Computed values

Compound & Space group & System & Theory & Result \\
\hline
N$_6$Zn & C2 & (001) plane strained biaxially by -1.6% & DFT-r2SCAN & lattice constant a 10.80 Å; unit cell dimension b 5.540 Å; density 2.573 g/cm3; average nearest-neighbor distance ⟨d$_{NN}$⟩ 1.278 Å; smallest first-neighbour distance of nitrogen 1.133 Å; longest N–neighbour distance in the first coordination sphere 1.220 Å \\
PbCl$_4$ (lead(IV) chloride) & C2/c & pressurized to 1.5 GPa & GW (G₀W₀@HSE06) & theoretical E$_g$^dir 3.901 eV \\
Zr3C2N & P-3m1 & - & MACE-MPA-0 (machine-learned potential) & C$_{44}$ 188.6 GPa; VRH Poisson's ratio 0.219; polycrystalline longitudinal sound velocity 8.693 km/s; transverse wave speed c$_T$ in a polycrystalline solid 5.213 km/s; Debye characteristic temperature from elastic data 733.4 K \\
AlTi$_2$ & Immm & - & DFT-PBEsol & resistivity ρ at 300 K 24.2 μΩ·cm \\